Calculated properties

According to DFT-r2SCAN, an O atom (bonded to 2 Ga and 2 Zn at 1.89 to 2.09 Å) in a-GaZnO (Ga:Zn = 1:1) (pristine, quenched model 4) (remark: such values missed their lab check; a learned potential made the glass) has a quadrupole coupling C_Q of ¹⁷O of -2.57 MHz and a field-gradient asymmetry η of 0.29. According to DFT-r2SCAN, an O atom (bonded to 2 Ga and 1 Zn; 3.52 Å from the defect) at interstitial H (charge +1; as a hydroxyl; nearest metals Ga at 2.4 Å, Zn at 2.5 Å, Ga at 2.8 Å, Zn at 2.9 Å and Ga at 3.1 Å) in amorphous 3:2:1 indium-gallium-zinc oxide (remark: such values missed their lab check; a learned potential made the glass) has a quadrupole coupling C_Q of ¹⁷O of 5.70 MHz and a field-gradient asymmetry η of 0.80. At the HSE06 on r2SCAN geometries level, an O atom (bonded to 1 Ga and 2 Zn; 2.62 Å from the defect) at interstitial H (charge +1; as a hydroxyl; nearest metals Ga at 2.4 Å, Ga at 2.6 Å, Zn at 2.6 Å, Ga at 2.6 Å and Zn at 3.2 Å) in amorphous Ga-Zn oxide (Ga:Zn = 2:1) (remark: such values missed their lab check; a learned potential made the glass; the sign means little, as η is near 1) shows a quadrupole coupling C_Q of ¹⁷O of -3.33 MHz. According to DFT-r2SCAN, an O atom (bonded to 2 In and 2 Zn at 1.99 to 2.43 Å) in a-InZnO (In:Zn = 1:3) (pristine, quenched model 5) (remark: such values missed their lab check; a learned potential made the glass) has a quadrupole coupling C_Q of ¹⁷O of -1.96 MHz and a field-gradient asymmetry η of 0.58. According to DFT-r2SCAN, an O atom (bonded to 2 In and 1 Ga at 1.84 to 2.13 Å) in amorphous In-Ga oxide (In:Ga = 1:1) (defect-free, quenched sample 5) (remark: such values missed their lab check; a learned potential made the glass) has a quadrupole coupling C_Q of ¹⁷O of 5.45 MHz and a field-gradient asymmetry η of 0.14. At the LAK on r2SCAN geometries level, an O atom (bonded to 1 In and 2 Ga; 3.32 Å from the defect) at an O vacancy (charge +2; the missing O was bonded to 3 Ga; nearest metals Ga at 1.9 Å, Ga at 1.9 Å, Ga at 2.0 Å, Ga at 3.5 Å and Ga at 3.6 Å) in a-InGaO (In:Ga = 1:5) (remark: such values missed their lab check; a learned potential made the glass) shows a quadrupole coupling C_Q of ¹⁷O of 5.31 MHz. At the HSE06 on r2SCAN geometries level, an O atom (bonded to 2 In, 1 Ga and 1 Zn at 1.85 to 2.35 Å) in amorphous In-Ga-Zn oxide (In:Ga:Zn = 2:1:3) (defect-free, quenched sample 4) (remark: such values missed their lab check; a learned potential made the glass) shows a quadrupole coupling C_Q of ¹⁷O of 3.15 MHz. According to DFT-r2SCAN, an O atom (bonded to 3 In and 1 Ga at 1.90 to 2.42 Å) in a-InGaO (In:Ga = 2:1) (pristine, quenched model 5) (remark: such values missed their lab check; a learned potential made the glass) has a quadrupole coupling C_Q of ¹⁷O of -3.48 MHz and a field-gradient asymmetry η of 0.48. According to DFT-r2SCAN, an O atom (bonded to 2 Ga and 1 Zn; 2.71 Å from the defect) at an O vacancy holding one H (charge -1; as H on metal; the missing O was bonded to 3 Ga; nearest metals Ga at 1.6 Å, Ga at 2.1 Å, Ga at 2.2 Å, Zn at 3.2 Å and Ga at 3.6 Å) in a-GaZnO (Ga:Zn = 5:1) (remark: such values missed their lab check; a learned potential made the glass; metals trap two of the electrons) has a quadrupole coupling C_Q of ¹⁷O of 5.79 MHz and a field-gradient asymmetry η of 0.43. According to LAK on r2SCAN geometries, an O atom (bonded to 2 In and 2 Zn; 3.41 Å from the defect) at an O vacancy (charge 0; the missing O was bonded to 3 In and 1 Zn; nearest metals In at 2.0 Å, In at 2.1 Å, In at 2.5 Å, Zn at 2.8 Å and In at 3.0 Å) in a-InZnO (In:Zn = 2:1) (remark: such values missed their lab check; a learned potential made the glass; it may ionize in a larger cell; the sign means little, as η is near 1) has a quadrupole coupling C_Q of ¹⁷O of -2.28 MHz. According to HSE06 on r2SCAN geometries, an O atom (bonded to 1 Ga and 2 Zn; 3.13 Å from the defect) at an O vacancy (charge +2; the missing O was bonded to 1 Ga and 2 Zn; nearest metals Zn at 1.7 Å, Ga at 2.6 Å, Zn at 3.1 Å, Zn at 3.2 Å and Ga at 3.3 Å) in a-GaZnO (Ga:Zn = 1:2) (remark: such values missed their lab check; a learned potential made the glass) has a quadrupole coupling C_Q of ¹⁷O of 5.13 MHz. According to DFT-r2SCAN, an O atom (bonded to 2 In, 1 Ga and 1 Zn; 3.07 Å from the defect) at an O vacancy (charge +2; the missing O was bonded to 3 In and 1 Zn; nearest metals In at 2.5 Å, In at 2.6 Å, Zn at 2.7 Å, In at 2.9 Å and In at 3.4 Å) in amorphous 3:1:1 indium-gallium-zinc oxide (remark: such values missed their lab check; a learned potential made the glass) has a quadrupole coupling C_Q of ¹⁷O of 2.13 MHz and a field-gradient asymmetry η of 0.82.